Simulation summary

When a free-standing (001) film of 6 cation layers cut from antipolar orthorhombic (Pbca) HfO2 (indexed on a 10.0 × 5.2 × 5.0 Å cell, with 2 HF taken up on each face per 52 Å² cell) is calculated with r²SCAN on r²SCAN+rVV10 geometries (remark: not checked against measurements; the bare film is only metastable), the E_ads per HF on the clean slab (negative if exothermic) is -2.541 eV.
When a free-standing (001) film of 6 cation layers cut from tetragonal (P42/nmc) ZrO2 (indexed on a 3.6 × 3.6 × 5.2 Å cell, with 4 H2O taken up on each face per 26 Å² cell) is calculated with HSE06 on r²SCAN+rVV10 geometries (remark: the same calculation in r2SCAN+rVV10 missed its lab check; the bare film is only metastable; it may have no barrier to the lower form; only metastable), the E_ads per H2O on the clean slab (negative if exothermic) is -0.712 eV.
When an unsupported (011) nanosheet comprising 8 cationic layers of orthorhombic Pca21-Hf0.5Zr0.5O2 (c-axis polarization, alternating hafnium and zirconium planes, H2O uptake of 3 per 37 Å² per side) is calculated with PBEsol on r²SCAN+rVV10 geometries (remark: the same calculation in r2SCAN+rVV10 missed its lab check; includes the effect of the field from its faces' net charge; the bare film is only metastable), the E_ads per H2O on the clean slab (negative if exothermic) is -1.346 eV.